Formula  System  Method  Remark  Result
amorphous-phase AlF3  ligand transfer F* + TiCl4 → Cl* + TiFCl3, which hands Cl to a top Al atom (originally bonded to 5 F), simulation cell with a 1.39 nm² cross-section parallel to the surface  transition-state theory on RPBE//r2SCAN+rVV10  r2SCAN+rVV10 missed its lab check on barriers; a lower path may exist; one site of one small amorphous model; the barrier may be largely the molecule's release from another site  log10 of the rate of crossing the barrier in s⁻¹ (from the gas at 1 Torr, per free site, 150 °C) -7.2; log10 of the rate of crossing the barrier in s⁻¹ (from the gas at 1 Torr, per free site, 250 °C) -5.7; log10 of the rate of crossing the barrier in s⁻¹ (from the gas at 1 Torr, per free site, 350 °C) -4.6
Si(100)-(2×1), with one H on each dimer atom  one impact of a neutral 15 eV Ar atom, incident along the normal, aimed at a point 0.1 Å from the middle of the widest gap between the top atoms, on a line that passes 1.91 Å from Si 1.2 Å below the top and 0.15 Å from Si 2.5 Å below the top, slab at 0 K  RPBE molecular dynamics  not checked against measurements; one trajectory, not a mean  greatest depth of the Ar (below the host's highest atom, negative above it) 1.22 Å; greatest recoil energy of any of the slab's atoms 3.01 eV
α-cristobalite SiO2(101) with 4.9 single silanols per nm²  etch step (*NH)SiF3 + HF(g) + H2O(g) → *NH2 + H2O(g) + SiF4(g) (HF breaking the last Si-N back bond, with H2O as the proton's relay), 1.63 nm² cell  HSE06-D3(BJ)//r2SCAN+rVV10 with a ωB97M-V cluster correction  not checked against measurements; the reference surface relaxed to a lower form  reaction energy (from the separated reactants to the separated products) -0.47 eV; reaction energy (from the separated reactants to the adsorbed products, before desorption) -1.20 eV
perovskite SrHfO3 with 1 Zn for Hf and 1 O vacancy in 8 formula units  lowest arrangement found, stress-free, space group P1, pseudocubic axes a ≤ b ≤ c, single domain at 0 K and fixed strain  r2SCAN+rVV10 with PBEsol's Born charges and ε∞  this method missed its lab check  mean static permittivity 25.0; static permittivity along a 26.3; static permittivity along b 24.7; static permittivity along c 24.0
gas-phase dissociative electron attachment e⁻ + Cu(OH)(iPr-amd) → Cu(iPr-amd)⁻ (rearranged) + OH  iPr-amd: N,N'-diisopropylacetamidinato  B2GP-PLYP-D3(BJ)//ωB97X-D3(BJ)  not checked against measurements; the double hybrid and the other functionals disagree  thermochemical threshold energy at 0 K 1.77 eV
amorphous 10:1:1 indium-gallium-zinc oxide  In atom (bonded to 5 O; 3.88 Å from the defect) at interstitial H (charge -1; as H on metal; nearest metals Zn at 1.8 Å, In at 1.9 Å, In at 2.9 Å, In at 3.3 Å and In at 3.4 Å)  HSE06 on r2SCAN geometries  such values missed their lab check, which had only other elements; a learned potential made the glass; the structure isn't a minimum in HSE06; usually not the lowest form at this charge  quadrupole coupling C_Q of ¹¹⁵In 196 MHz
ZB GaAs  B_Ga–V_Ga complex, charge -1, spin 1, about Cs symmetry, nucleus: As with 4 Ga at 2.45 to 2.48 Å, 6.87 Å from the atom with the most spin, mean of 2 alike  HSE06  the isotropic part lacks core polarization; in a test radical the isotropic part was over 25% off the all-electron value  principal ⁷⁵As hyperfine value (smallest in size) 0.37 MHz; principal ⁷⁵As hyperfine value (middle in size) 0.76 MHz; principal ⁷⁵As hyperfine value (largest in size) 26.1 MHz
the reaction SiH3CH3* → CH3* + SiH3* on Si-terminated PtSi(011) (axes b < a < c) precovered with 6.3 Cl per nm²  1.58 nm² cell  optB88-vdW//rev-vdW-DF2  the same calculation in rev-vdW-DF2 missed its lab check on clean surfaces' barriers; only an estimate, as no saddle converged; it binds differently on the clean surface  energy of the transition state less that on the clean surface, both relative to the gas 0.95 eV